amorphous InGaZnO4 generated with a cooling rate of 270 K/ps, O atom (bonded to 1 In, 1 Ga and 1 Zn; 2.70 Å from the defect) at interstitial H (charge -1; as H on metal; nearest metals Zn at 1.7 Å, In at 1.8 Å, Zn at 2.9 Å, Ga at 3.2 Å and In at 3.4 Å)
functional: r²SCAN
remark: such values missed their lab check; a learned potential made the glass; usually not the lowest form at this charge; includes a lasting rearrangement of the glass
¹⁷O QCC (C_Q): 5.98 MHz
quadrupolar asymmetry: 0.23